a free-standing (010) film of 6 cation layers cut from monoclinic (P21/c) HfO2, with 2 HCl taken up on each face per 26 Å² cell / r²SCAN+rVV10 (remark: not checked against measurements) / avg. bond length of surface Cl (bound to 1 cation) 2.47 Å / ⟨q_Bader⟩ for surface Cl coordinated by 1 cation -0.66 e / average bond length of 2-fold coordinated surface Cl 2.59 Å / ⟨q_Bader⟩ of surface Cl_2c -0.66 e / average bond length of 3-fold coordinated surface O 2.10 Å / ⟨q_Bader⟩ of surface O_3c -1.29 e